Computed values

Compound	Space group	Case	Functional	Remark	Substitutional energy [eV]
Ge2Pt2Y	Cmme	Zn atom occupying a Ge lattice site (4-fold site), on 1 of 12 sublattice sites	r2SCAN	-	-0.34
TiW2	Fd-3m	Hf substituting for Ti, 1 in 8	PBEsol	-	-0.60
Ba2LaO6Ru	P-1	Lu atom occupying a Ba lattice site, on 1 of 6 sublattice sites	AM05	not the ground state; doubtful: it includes the strain energy of another functional's geometry	-0.32
Cu7Y3Zn2	C2/m	Zr atom occupying an Y lattice site (16-fold site), on 1 of 9 sublattice sites	HSE06	doubtful: it includes the strain energy of another functional's geometry	0.57
RaPo3	P4/mbm	Bi substituting for Po (6-fold site), 1 in 24	r2SCAN	doubtful	1.06
Bi2LaO6Sc	R3	N atom occupying an O lattice site (site 2 of 2), on 1 of 24 sublattice sites	HSE06	-	4.51
Al5IrTi	P4/mmm	Ru atom occupying an Ir lattice site, on 1 of 4 sublattice sites	LDA	doubtful: it includes the strain energy of another functional's geometry	0.75
In5Sr	F-43m	Ag atom occupying an In lattice site (6-fold site), on 1 of 20 sublattice sites	MS0	doubtful: it includes the strain energy of another functional's geometry	-0.02
pyrite-type SnO2	Pa-3	As substituting for O, 1 in 16	HSE06	doubtful: it includes the strain energy of another functional's geometry	7.06
EuHgGeSe4	Ama2	Ga substituting for Ge, 1 in 4	PET-OMat-S (machine-learned potential)	-	-0.75
Al5Cu7Ti	C2	Si atom occupying an Al lattice site (next to 6 Cu), on 1 of 10 sublattice sites	r2SCAN+D3(BJ)-ATM	-	0.16
Nb5Te4	I4/m	Mn atom occupying a Nb lattice site (7-fold site), on 1 of 15 sublattice sites	SCAN+rVV10	doubtful: it includes the strain energy of another functional's geometry	0.57
AlCo4GeMn2	R-3m	Fe atom occupying a Mn lattice site, on 1 of 8 sublattice sites	r2SCAN	-	-0.05
Ba4BiSe2	I41/amd	I atom occupying a Se lattice site, on 1 of 8 sublattice sites	PBEsol	-	1.02
In3Ga3PSb5	Cm	Cd substituting for In (next to 1 P and 3 Sb), 1 in 9	r2SCAN	-	0.49
Ba2CoO6Ta	Fm-3m	Sn atom occupying a Ta lattice site, on 1 of 4 sublattice sites	r2SCAN	doubtful	6.28
Al3GaN4	P-4m2	Hg atom occupying an Al lattice site (site 2 of 2), on 1 of 24 sublattice sites	r2SCAN	-	7.54
GaIn3Pd4Sr2	P-4m2	Ca atom occupying a Sr lattice site, on 1 of 8 sublattice sites	r2SCAN	-	0.19
Cu3Ge	P63/mmc	Ag atom occupying a Cu lattice site, on 1 of 18 sublattice sites	PBEsol	-	0.53
V	Im-3m	Ag substituting for V, 1 in 54	r2SCAN	doubtful	0.43
Ag2O4SiZn	Pc	Re atom occupying a Zn lattice site, on 1 of 4 sublattice sites	r2SCAN	doubtful: two programs disagree under PBEsol	3.64
GaMg6Sn	P4/mmm	As atom occupying a Sn lattice site, on 1 of 8 sublattice sites	HSE06	doubtful: it includes the strain energy of another functional's geometry	-0.30
Cl3SnTl	R-3	Ga atom occupying a Sn lattice site, on 1 of 6 sublattice sites	rVV10	-	1.11
CuNb2O6	P-1	Fe atom occupying a Cu lattice site, on 1 of 4 sublattice sites	r2SCAN	not the ground state	-1.63
Fe13Ge3	Pm-3m	Ru substituting for Ge, 1 in 6	PBEsol	-	1.24
S4Ta3	P63/m	Cl atom occupying a S lattice site (6-fold site), on 1 of 16 sublattice sites	PBEsol	-	1.67
D019 Co3Mo	P63/mmc	Hf atom occupying a Mo lattice site, on 1 of 6 sublattice sites	r2SCAN+rVV10	doubtful: it includes the strain energy of another functional's geometry	-0.89
FeSi2	P4/mmm	Re substituting for Si, 1 in 16	r2SCAN	-	1.95
α-B2Mo	-	F atom occupying a B lattice site, on 1 of 16 sublattice sites	LDA	doubtful: it includes the strain energy of another functional's geometry	1.54
In4Ga3Sb7	Cm	Ge substituting for In (site 1 of 4), 1 in 12	PBEsol	doubtful	0.58
Al4HfNi2Zn	I4/mmm	W atom occupying a Hf lattice site, on 1 of 4 sublattice sites	PET-OMat-S (machine-learned potential)	-	1.49
Bi6Ca4O13	Pm	Ba atom occupying a Ca lattice site, on 1 of 8 sublattice sites	MACE-MPA-0 (machine-learned potential)	-	0.97